Computed values

crystal  case  theory  remark  result
α-cristobalite SiO₂(101) with a surface NH₂ density of 4.9 nm⁻²  reaction N-H* + HfCl4 → N-HfCl3* + HCl, 1.63 nm² cell  r²SCAN+rVV10  the slab has a lower form; the surface is metastable, as it has a lower form  length of the Hf-N bond created by the reaction, measured in the product 2.06 Å
β-Si3N4(0001) with 6.0 NH2 and 6.0 NH per nm²  reaction N-HfCl(NH2)2* + NH3 → N-Hf(NH2)3* + HCl (co-reactant's ligand exchange; following N-H* + HfCl4 → N-HfCl3* + HCl and then N-HfCl3* + NH3 → N-HfCl2(NH2)* + HCl and then N-HfCl2(NH2)* + NH3 → N-HfCl(NH2)2* + HCl; the grafted Hf is bonded to one N and three NH2 of the surface), 1.50 nm² cell  r²SCAN+rVV10  -  Hf-N internuclear distance across the new bond in the optimized product structure 2.11 Å
AlN(0001) with 0.75 ML NH₂ + 0.25 ML NH₃ on the surface Al atoms  reaction N-H* + HfCp(OMe)3 → N-Hf(C5H5)(OMe)2* + MeOH (HfCp(OMe)3 = (cyclopentadienyl)trimethoxohafnium), 1.00 nm² cell  r²SCAN+rVV10  the polar slab has an unscreened field  length of the Hf-N bond created by the reaction, measured in the product 2.31 Å